We ran r2SCAN+D3(BJ) on Ga4Se3S (Cm) (Cm order with 44% unlike pairs) and found that its ΔH$_{f}$ is -0.7 eV/atom. We ran DFT-HSE06 on Zn2Pb3S3Se2 (R-3m) and found that its calculated VBM–CBM gap is 0.6 eV.